First-principles data

According to r²SCAN, BaIr [#194] has a NN Ir–Ir separation of 2.43 angstrom and a nearest-neighbour Ba–Ir distance of 3.33 angstrom.